Calculated properties

* strontium palladium germanide (SrPd2Ge2) (space group I4/mmm, tetragonal), (100) face, t_film = 6.6 Å: r2SCAN+rVV10 (remark: doubtful: it includes the strain energy of another functional's geometry) surface energy 1.2 J/m²
* CuAl2-type AgIn2: DFT (LDA) (remark: doubtful: the k-mesh, or the interpolation on it, may be too coarse) mean density of states in a window of roughly ±0.4 eV centred on E_F 0.369 states/eV per atom
* yttrium cobalt germanide (Y2Co3Ge) (space group P6_3/mmc, hexagonal), (10-10) face, t_film = 4.5 Å: hybrid DFT (HSE06) theoretical energy band gap 0.0 eV
* cesium silver lead chloride (Cs2AgPbCl6) (space group I4/m, tetragonal), neutral Pb vacancy, relative to the pure elements, supercell of 40 atoms: MS-PBEl (remark: doubtful: it includes the strain energy of another functional's geometry) formation enthalpy 3.1 eV
* intermetallic TiMnIrSn (space group F-43m, cubic): PET-OMat-S (machine-learned potential) E_f -0.4 eV/atom
* intermetallic SrPt2CuGa (space group I-4m2, tetragonal), substitutional Cd impurity at the Cu site, substituted fraction x = 1/5: BEEF-vdW mean density of states in a window of roughly ±0.4 eV centred on E_F 0.416 states/eV per atom
* NbMo3S7Se (space group Cm, monoclinic): HSE06+D3(BJ) mean density of states in a window of roughly ±0.4 eV centred on E_F 0.212 states/eV per atom
* Co2Ni3Pt5Cu6 (space group P1): hybrid DFT (HSE06) (remark: doubtful: it includes the strain energy of another functional's geometry) excess enthalpy over a mechanical mixture of Cm CoNi4Cu3 and Cm CoPt4Cu3 -71.23 meV/atom
* calcium bismuth oxide (CaBiO3) (space group P2_1/c, monoclinic), (010) face, t_film = 6.0 Å: MACE-MPA-0 (machine-learned potential) surface energy 0.6 J/m²
* AgZnPS2O2 (space group C2, monoclinic): RPA@r2SCAN (remark: doubtful: it includes the strain energy of another functional's geometry) E_f -1.2 eV/atom
* (100) CaMnAsH surface (space group P4/nmm, tetragonal), t_film = 5.7 Å: DFT (PBEsol) surface energy 1.3 J/m²
* Cs2AgAuF6 (space group I4/mmm): DFT (r2SCAN) atomic volume 19 A^3/atom
* SrSnS3 (space group R-3), (11-20) surface, 6.8 Å film: HSEsol ionisation energy 6.4 eV
* Ti3CN2 (space group P2_1/m, monoclinic), substitutional Ge impurity at the C site, substituted fraction x = 1/4: DFT (PBEsol) mean density of states in a window of roughly ±0.4 eV centred on E_F 0.382 states/eV per atom
* rubidium lithium iron fluoride (Rb2LiFeF6) (space group Fm-3m, cubic), substitutional Sn impurity at the Fe site, substituted fraction x = 1/4: SCAN+rVV10 theoretical largest gap near E_F 2.383 eV, theoretical occupied-unoccupied gap 0.000 eV
* CaZr2TeO8 (space group Cmmm, orthorhombic), substitutional Cl impurity at the O site (next to 1 Ca, 1 Te and 1 Zr), substituted fraction x = 1/16: DFT (PBEsol) energy of substitution 2.5 eV